{"formula": "an NbOI2-type monolayer of TiOI2", "case": "relaxed from a polar start", "xc": "DFT-LDA", "remark": "not checked against measurements; rough, as the gap is nearly or fully closed", "thickness between its outer atomic planes [Å]": 3.97, "metal dimerization (long minus short metal-metal distance across the halogen bridges) [Å]": 0.000}